Compound; Symmetry; System; Functional; Remark; Highest zone-center phonon [cm-1]
C6H8N2; P21/c, monoclinic; 3 GPa; rVV10; without LO-TO splitting; 3083